Calculated properties

According to PBEsol+SOC, TaWCo4Al2 (P4/mmm) has a net magnetic moment μ of 0.49 Bohr magnetons per atom.
According to DFT-PBEsol, Ni12AlAgCu2 (P-1) (biaxial ε∥ = +1.5%, (010) plane) has a net magnetic moment μ of 0.30 Bohr magnetons per atom.
According to DFT-r2SCAN, PuRhIn (P-62m) (remark: not the ground state) has a net magnetic moment μ of 1.75 Bohr magnetons per atom.
At the DFT-r2SCAN level, Ir2Co5 (R-3m) (biaxial ε∥ = +2.25%, (0001) plane) shows a net magnetic moment μ of 1.53 Bohr magnetons per atom.
At the OFR2 level, KPrS2 (R-3m) shows a net magnetic moment μ of 0.50 Bohr magnetons per atom.
At the DFT (LDA) level, NbV4Co (F-43m) shows a net magnetic moment μ of 0.11 Bohr magnetons per atom.
According to DFT-r2SCAN, NaLi2CrO4 (I-42m) (7.5 GPa) has a net magnetic moment μ of 0.12 Bohr magnetons per atom.
At the BEEF-vdW level, LaFeSe3 (Pnma) (FM) shows a net magnetic moment μ of 0.70 Bohr magnetons per atom.
According to rMS-RPBEl, Fe2IrZn (Cmmm) (spins up-up-down) has a net magnetic moment μ of 0.46 Bohr magnetons per atom.
According to DFT-r2SCAN, Nb2Co7 (C2/m) (15 GPa) (remark: doubtful) has a net magnetic moment μ of 0.99 Bohr magnetons per atom.
According to DFT-PBEsol, LaIrSbO6 (P-31m) has a net magnetic moment μ of 0.11 Bohr magnetons per atom.
According to DFT-HSE06, BaLaMn2S5 (P4/mmm) (4 GPa) has a net magnetic moment μ of 0.99 Bohr magnetons per atom.
At the DFT-HSE06 level, SmRuGe (P4/nmm) shows a net magnetic moment μ of 2.00 Bohr magnetons per atom.
At the DFT-HSE06 level, IrCo5Ag2 (Amm2) shows a net magnetic moment μ of 1.43 Bohr magnetons per atom.
According to LDA (VWN)+U, a sheet of CrOCl (+1% uniaxial strain in its plane, at right angles to a shortest lattice vector) has a net magnetic moment μ of 1.00 Bohr magnetons per atom.
According to DFT-r2SCAN, CdMnSi (P4/nmm) has a net magnetic moment μ of 0.00 Bohr magnetons per atom.